Crystal; Symmetry; Functional; Result
Sr4Sb2N; I4/mmm; r2SCAN+rVV10; "orbital-resolved DOS at E_F for Sr 4d (eV⁻¹ per Sr atom) 0.16; orbital-resolved DOS at E_F for Sb 5s (eV⁻¹ per Sb atom) 0.004; orbital-resolved DOS at E_F for Sb 5p (eV⁻¹ per Sb atom) 0.79; orbital-resolved DOS at E_F for N 2p (eV⁻¹ per N atom) 1.16"
Mn2PtN; Pmmn; r2SCAN meta-GGA; "orbital-resolved DOS at E_F for Mn 3d (eV⁻¹ per Mn atom) 0.28; orbital-resolved DOS at E_F for Pt 5d (eV⁻¹ per Pt atom) 0.24; orbital-resolved DOS at E_F for N 2p (eV⁻¹ per N atom) 0.20"
Zr4BiSb; I4mm; r2SCAN meta-GGA; "orbital-resolved DOS at E_F for Zr 4d (eV⁻¹ per Zr atom) 0.84; orbital-resolved DOS at E_F for Bi 6s (eV⁻¹ per Bi atom) 0.007; orbital-resolved DOS at E_F for Bi 6p (eV⁻¹ per Bi atom) 0.095; orbital-resolved DOS at E_F for Sb 5s (eV⁻¹ per Sb atom) 0.008; orbital-resolved DOS at E_F for Sb 5p (eV⁻¹ per Sb atom) 0.096"
Y3MgCo8; R3m; r2SCAN meta-GGA; "orbital-resolved DOS at E_F for Y 4d (eV⁻¹ per Y atom) 0.43; orbital-resolved DOS at E_F for Co 3d (eV⁻¹ per Co atom) 1.00"
SrCa2Cu2; P4/mbm; r2SCAN meta-GGA; "orbital-resolved DOS at E_F for Sr 4d (eV⁻¹ per Sr atom) 1.37; orbital-resolved DOS at E_F for Ca 3d (eV⁻¹ per Ca atom) 0.60; orbital-resolved DOS at E_F for Cu 3d (eV⁻¹ per Cu atom) 0.082"
Sr2Ca2Zn3Si5; P-6m2; r2SCAN meta-GGA; "orbital-resolved DOS at E_F for Sr 4d (eV⁻¹ per Sr atom) 0.32; orbital-resolved DOS at E_F for Ca 3d (eV⁻¹ per Ca atom) 0.066; orbital-resolved DOS at E_F for Zn 3d (eV⁻¹ per Zn atom) 0.007; orbital-resolved DOS at E_F for Si 3p (eV⁻¹ per Si atom) 0.23"
BaIrInGe; P4/nmm; r2SCAN meta-GGA; "orbital-resolved DOS at E_F for Ba 5d (eV⁻¹ per Ba atom) 0.28; orbital-resolved DOS at E_F for Ir 5d (eV⁻¹ per Ir atom) 0.12; orbital-resolved DOS at E_F for In 5s (eV⁻¹ per In atom) 0.055; orbital-resolved DOS at E_F for In 5p (eV⁻¹ per In atom) 0.42; orbital-resolved DOS at E_F for Ge 4s (eV⁻¹ per Ge atom) 0.005; orbital-resolved DOS at E_F for Ge 4p (eV⁻¹ per Ge atom) 0.092"
Li3Pd3Zn2; R3m; r2SCAN meta-GGA; "orbital-resolved DOS at E_F for Pd 4d (eV⁻¹ per Pd atom) 0.19; orbital-resolved DOS at E_F for Zn 3d (eV⁻¹ per Zn atom) 0.008"